Computed values

We ran r2SCAN ΔSCF on r2SCAN+rVV10 geometries on a surface Ru atom (bonded to O and 9 Ru, and to Cl of the adsorbate; 1.1 Å below the adsorbate-free surface's top heavy atom; one of 4 alike) beside reacted Si2Cl6 (split into Cl4Si2 (on O and Ru) and 2 × Cl (on Ru)) on (2×2)-O/Ru(0001) (0.25 ML, hcp hollow) (coverage 0.99 per nm²) (remark: its lab check passed, but had no case like this; other products may be lower) and found that its Fermi-referenced Ru 3d5/2 XPS binding energy calibrated to a single measured peak is 280.19 eV, its Ru 3d5/2 binding energy shift relative to the substrate peak is 0.20 eV, its initial-state contribution to the Ru 3d5/2 core-level shift relative to the substrate peak is 0.26 eV and its final-state term of ΔEB(Ru 3d5/2) relative to the substrate peak is -0.06 eV.
When Hf-substituted β-Ga2O3 (C2/m, Hf on Ga sites, Hf/(Hf+Ga) = 4.17 at.%, 1.6×10²¹ cm⁻³) (periodic array of neutral dopants, site beside 6 O, at the undoped r2SCAN lattice, site symmetry m, no spin-orbit coupling) is calculated with LAK on r2SCAN geometries (remark: not checked against measurements), the rms electron–defect scattering matrix element of the dopant multiplied by supercell volume Ω, for q = 0.67 Å⁻¹ at 1.21 eV from the conduction band edge is 5 eV Å³.
When R3m InGaZnO4 with 11.1% of the In atoms replaced by Nb (1.4×10²¹ cm⁻³) (crystal with Ga and Zn in separate layers, periodic array of neutral dopants, at the undoped r2SCAN lattice, site symmetry m, no spin-orbit coupling) is calculated with LAK on r2SCAN geometries (remark: not checked against measurements; another form is close in energy, and other methods may prefer it), the mean energy of the third-lowest majority-spin Nb d level in the conduction band (above the valence band edge) is 3.36 eV, the bottom of the third-lowest majority-spin Nb d level in the conduction band (above the valence band edge) is 3.34 eV, the top of the third-lowest majority-spin Nb d level in the conduction band (above the valence band edge) is 3.39 eV, the filling of the third-lowest majority-spin Nb d level in the conduction band is 0.0 % and the share on Nb of the third-lowest majority-spin Nb d level in the conduction band is 76 %.
We ran r2SCAN with HSE06 band edges on a Br-on-O substitution in bixbyite In2O3 in Ia-3, #206 (in the growth that favours it most, with chemical potentials relative to the elements of -1.37 eV for Br and -2.98 eV for O) (remark: not converged with the cell's size; not checked against measurements) and found that its ΔEf(q = +1) with the Fermi energy at the VBM is -0.02 eV and its midgap formation energy is 1.28 eV.
When a Zn atom (bonded to 4 O; 3.96 Å from the defect) at an O vacancy holding one H (charge -1; as H on metal; the missing O was bonded to 4 In; nearest metals In at 1.9 Å, In at 2.4 Å, In at 2.7 Å, In at 2.9 Å and In at 3.5 Å) in amorphous In-Ga-Zn oxide (In:Ga:Zn = 2:1:1) is calculated with r2SCAN (remark: such values missed their lab check; a learned potential made the glass; it may ionize in a larger cell; metals trap two of the electrons, and in HSE06 such forms are almost never as stable as charge +1), the ⁶⁷Zn C_Q is 17.6 MHz and the quadrupolar asymmetry parameter ηQ is 0.70.
When a Ga atom (bonded to 4 O; to 5 O without the defect; 2.69 Å from the defect) at an O vacancy (charge +2; the missing O was bonded to 3 Ga; nearest metals Ga at 2.5 Å, Ga at 2.7 Å, Ga at 3.3 Å, Zn at 3.3 Å and Zn at 3.4 Å) in amorphous In-Ga-Zn-O (In:Ga:Zn = 1:2:1) is calculated with r2SCAN (remark: such values missed their lab check; a learned potential made the glass; includes a lasting rearrangement of the glass), the nuclear quadrupole coupling constant C_Q of ⁷¹Ga is -13.5 MHz and the quadrupolar asymmetry parameter ηQ is 0.62.
We ran r2SCAN+rVV10 on a lone Li atom on free-standing defective graphene with a two-atom vacancy (at the transition state for passing through) and found that its vertical distance from the sheet midplane is 0.00 Å, its Bader charge of Li is 0.86 e, its Hirshfeld spin population of Li, N↑ − N↓ is 0.00 μB, its total magnetic moment is 0 μB, its r_min(Li–C) is 1.85 Å and its deformation energy of the sheet is 0.34 eV.
When the gas-phase addition Ta((CH3)3CN)(N(CH3)2)3 + H2O → Ta((CH3)3CNH)(N(CH3)2)3(OH) is calculated with PW6B95-D3(BJ)//ωB97X-D3(BJ) (remark: not checked against measurements), the H(products) − H(reactants) at 298 K is -86.7 kJ/mol.
We ran r2SCAN on a Zn atom (bonded to 5 O; 2.64 Å from the defect) at interstitial H (charge -1; as a hydroxyl; nearest metals Ga at 2.3 Å, Zn at 2.4 Å, Zn at 2.5 Å, Zn at 2.6 Å and Zn at 2.6 Å) in amorphous In-Ga-Zn-O (In:Ga:Zn = 1:3:6) (remark: such values missed their lab check; a learned potential made the glass; metals trap two of the electrons, and in HSE06 such forms are almost never as stable as charge +1; includes a lasting rearrangement of the glass; the sign means little, as η is near 1) and found that its ⁶⁷Zn C_Q is -15.7 MHz and its quadrupolar asymmetry parameter ηQ is 0.91.
We ran r2SCAN+rVV10 on rev-vdW-DF2 geometries on an ordered monolayer of the phosphonic acid C12H27O3P (R-PO(OH)2 → RPO3H* + ½ H2, R = dodecyl) on clean iridium (111) surface (remark: this kind of calculation missed its lab check) and found that its grafting density σ with minimum energy per molecule (σ = 3.93, 4.49 or 5.24) is 3.93 molecules/nm².
We ran ωB97M(2)//PBE0-D3(BJ) on the gas-phase reaction CoBr3 → CoBr2 + Br and found that its bond-breaking enthalpy at 298 K is 148.6 kJ/mol.
We ran CCSD(T)//ωB97X-D3(BJ) on PF3⁻ formation from RuH(PF3) by gas-phase DEA with loss of neutral RuH (remark: not checked against measurements) and found that its reaction threshold energy from thermochemistry at 0 K is 2.57 eV.